Calculated properties

Calculations on one Ru adatom on surface-alloyed Ta(110) (top-layer atomic ratio Ru:Ta = 1:3) with transition-state theory on RPBE with r²SCAN+rVV10's prefactor (remark: not checked against measurements; the added element's arrangement is assumed; the prefactor is assumed, and may be tenfold off) yield a rate per path of exchange with a surface atom (25 °C) of 0.061 s⁻¹, a rate per path of exchange with a surface atom (100 °C) of 31 s⁻¹, a rate per path of exchange with a surface atom (250 °C) of 37000 s⁻¹ and a rate per path of exchange with a surface atom (400 °C) of 1.9e+06 s⁻¹. With transition-state theory on r²SCAN+rVV10, we obtain for a single Mo adatom on Cu(100) with Si in a quarter of its top layer (remark: not checked against measurements; the adatom is metastable, as it's lower once it enters or rearranges the surface; functionals disagree on its spin; the added element's arrangement is assumed; the prefactor is assumed, and may be tenfold off) a rate per path of exchange with a surface atom (25 °C) of 9.6e+06 s⁻¹, a rate per path of exchange with a surface atom (100 °C) of 1.3e+08 s⁻¹, a rate per path of exchange with a surface atom (250 °C) of 2.5e+09 s⁻¹ and a rate per path of exchange with a surface atom (400 °C) of 1.3e+10 s⁻¹. Calculations on a single Cu adatom on the Co(0001) surface alloy with 25 at.% Pb in the outermost layer with transition-state theory on RPBE (remark: not checked against measurements; the added element's arrangement is assumed; the prefactor is assumed, and may be tenfold off) yield a rate per path of exchange with a surface atom (25 °C) of 0.0024 s⁻¹, a rate per path of exchange with a surface atom (100 °C) of 2.4 s⁻¹, a rate per path of exchange with a surface atom (250 °C) of 6500 s⁻¹ and a rate per path of exchange with a surface atom (400 °C) of 510000 s⁻¹. Calculations on a single Rh adatom on W(211) with transition-state theory on RPBE with PBEsol's prefactor (remark: the same calculation in r2SCAN+rVV10 missed its lab check on barriers; the prefactor is assumed, and may be tenfold off) yield a rate per path of exchange with a surface atom (25 °C) of 6.9e-20 s⁻¹, a rate per path of exchange with a surface atom (100 °C) of 1.4e-13 s⁻¹, a rate per path of exchange with a surface atom (250 °C) of 2.3e-06 s⁻¹ and a rate per path of exchange with a surface atom (400 °C) of 0.023 s⁻¹. With transition-state theory on r²SCAN+rVV10 with PBEsol's prefactor, we obtain for an isolated Cu adatom on Ir(110) (remark: this method missed its lab check on barriers; the program warned about an electronic state; the slab's magnetism may be an artefact; the prefactor is assumed, and may be tenfold off) a rate per path of exchange with a surface atom (25 °C) of 2e-10 s⁻¹, a rate per path of exchange with a surface atom (100 °C) of 5.7e-06 s⁻¹, a rate per path of exchange with a surface atom (250 °C) of 0.68 s⁻¹ and a rate per path of exchange with a surface atom (400 °C) of 440 s⁻¹. With transition-state theory on RPBE with r²SCAN+rVV10's prefactor, we obtain for a single Cu adatom on two layers of pseudomorphic Pd on Mo(110) (remark: not checked against measurements; the adatom is partly embedded, or the surface buckles under it; probably depends on the cell's size; the added element's arrangement is assumed; the prefactor is assumed, and may be tenfold off) a rate per path of exchange with a surface atom (25 °C) of 0.00014 s⁻¹, a rate per path of exchange with a surface atom (100 °C) of 0.27 s⁻¹, a rate per path of exchange with a surface atom (250 °C) of 1600 s⁻¹ and a rate per path of exchange with a surface atom (400 °C) of 190000 s⁻¹. Calculations on an isolated Ir adatom on Al(111) with transition-state theory on PBEsol (remark: the same calculation in r2SCAN+rVV10 missed its lab check on barriers; the adatom is metastable, as it's lower once it enters or rearranges the surface; the prefactor is assumed, and may be tenfold off) yield a rate per path of exchange with a surface atom (25 °C) of 3.8e+09 s⁻¹, a rate per path of exchange with a surface atom (100 °C) of 2.1e+10 s⁻¹, a rate per path of exchange with a surface atom (250 °C) of 1.6e+11 s⁻¹ and a rate per path of exchange with a surface atom (400 °C) of 5.3e+11 s⁻¹. Calculations on an isolated Mo adatom on Ag(110) with transition-state theory on r²SCAN+rVV10 (remark: this method missed its lab check on barriers; the adatom is metastable, as it's lower once it enters or rearranges the surface; the prefactor is assumed, and may be tenfold off) yield a rate per path of exchange with a surface atom (25 °C) of 1.1e+09 s⁻¹, a rate per path of exchange with a surface atom (100 °C) of 5.6e+09 s⁻¹, a rate per path of exchange with a surface atom (250 °C) of 3.5e+10 s⁻¹ and a rate per path of exchange with a surface atom (400 °C) of 9.6e+10 s⁻¹. With transition-state theory on RPBE with r²SCAN+rVV10's prefactor, we obtain for a single Mo adatom on the Ru(0001) surface alloy with 25 at.% Au in the outermost layer (remark: not checked against measurements; the added element's arrangement is assumed; the prefactor is assumed, and may be tenfold off) a rate per path of exchange with a surface atom (25 °C) of 1e-17 s⁻¹, a rate per path of exchange with a surface atom (100 °C) of 9.5e-12 s⁻¹, a rate per path of exchange with a surface atom (250 °C) of 6.1e-05 s⁻¹ and a rate per path of exchange with a surface atom (400 °C) of 0.36 s⁻¹. With transition-state theory on r²SCAN+rVV10 with PBEsol's prefactor, we obtain for a single Rh adatom on Rh(111) with Ge in a quarter of its top layer (remark: not checked against measurements; the slab's magnetism may be an artefact; the added element's arrangement is assumed; the prefactor is assumed, and may be tenfold off) a rate per path of exchange with a surface atom (25 °C) of 8.9e-06 s⁻¹, a rate per path of exchange with a surface atom (100 °C) of 0.030 s⁻¹, a rate per path of exchange with a surface atom (250 °C) of 320 s⁻¹ and a rate per path of exchange with a surface atom (400 °C) of 54000 s⁻¹.